Simulation summary

Crystal  System  Theory  Remark  Harmonic normal-mode frequency [cm-1]
alpha-cristobalite SiO$_2$ (101) surface carrying 4.9 × 10¹⁴ single silanols/cm²  band of the torsion of OH bonded to Si (mixed with the Si-O stretch of OH bonded to Hf and Si; one mode per cell) at the reacting site after the step O-Hf(OMe)3* → O-HfH(OMe)2* + H2C=O (earlier: Hf(OMe)4 monomer binds at O-H and loses OMe as MeOH), slab model with a cell area of 1.6 nm²  PBEsol  such values missed their lab check in r2SCAN+rVV10; another conformer than in r2SCAN+rVV10; the product may have lower forms  860